First-principles data

trigonal CoNiPd in P3m1 by mTASK → density of states within about 0.4 eV of the Fermi energy 0.921 states/eV per atom, electron spin polarization in an energy window around EF -68.92 %, largest local magnetic moment (spin contribution) 2.138 Bohr magnetons
trigonal InPtSr in P31m by HSE06 → density of states within about 0.4 eV of the Fermi energy 0.418 states/eV per atom